According to r2SCAN, monoclinic ytterbium dioxide (YbO₂) (C2/m) has an effective hole mass parallel to b of 8.1 m_0 and a hole mass along the a-axis of 9.8 m_0. According to r2SCAN, orthorhombic Sc₂Rh₅Sb (Pbam) has a heat of formation of -0.86 eV per atom.